With PET-OMAD-S (machine-learned potential), we obtain for Sr2ScAsO6 in P4/mmm a cell volume per atom of 12 A^3/atom.